First-principles data

Calculations on PtPdSe$_{3}$S (P1, triclinic) with PBEsol+DMFT (remark: doubtful: the cells may differ in a second way, such as a distortion that only some of them made, so their differences needn't come from the stated change) yield a computed band gap of 0.00 eV.
Calculations on LiNi$_{5}$ (P$\bar{6}$2m, hexagonal) with PBEsol+DMFT yield a computed band gap of 0.00 eV.
With r2SCAN, we obtain for Au$_{8}$In (I4/mmm, tetragonal) (-0.75% uniaxial strain along [110]) a computed band gap of 0.00 eV.
With MGGAC, we obtain for BiIrTi$_6$ (Pm$\bar{3}$) a computed band gap of 0.00 eV.
Calculations on La3O (R-3c) with PBEsol yield a computed band gap of 0.00 eV.
Calculations on ordered GaP$_{0.875}$As$_{0.125}$ (Fmm2, orthorhombic) with HSE06 yield a computed band gap of 2.19 eV.
With LDA, we obtain for Bi4SSeTe4 (R3m) (-2% uniaxial strain along [11-20]) a computed band gap of 0.20 eV.
Calculations on Pt$_{2}$Ni$_{2}$CuRu$_{3}$ (I4mm, tetragonal) with HISS yield a computed band gap of 0.00 eV.
Calculations on NaPdAu$_{3}$C$_{6}$N$_{6}$ (P312, trigonal) (at 16 GPa) with r2SCAN yield a computed band gap of 0.00 eV.
Calculations on PdS$_{6}$Br$_{2}$ (P$\bar{1}$, triclinic) (+1% uniaxial strain along [001]) with HSE06 (remark: doubtful: the pseudopotential, basis or grid may have caused an error) yield a computed band gap of 1.97 eV.
Calculations on Ag$_{2}$InAsS$_{4}$ (Aem2, orthorhombic) with M06-SX (remark: doubtful: the cells may differ in a second way, such as a distortion that only some of them made, so their differences needn't come from the stated change) yield a computed band gap of 2.55 eV.
Calculations on TaNbCr$_{2}$Co$_{2}$ (Imm2, orthorhombic) with PBEsol yield a computed band gap of 0.00 eV.
Calculations on C2H5N3O3 (Cc) with r²SCAN+D3(BJ) yield a computed band gap of 3.46 eV.
With HISS, we obtain for CrAu$_{4}$ (I4/m, tetragonal) (spins parallel) a computed band gap of 0.00 eV.
With PBEsol, we obtain for Nb6Mo (C2/m) a computed band gap of 0.00 eV.
Calculations on Mg$_{4}$CdHgSn$_{2}$Se$_{8}$ (Pm, monoclinic) with HSE06 yield a computed band gap of 1.77 eV.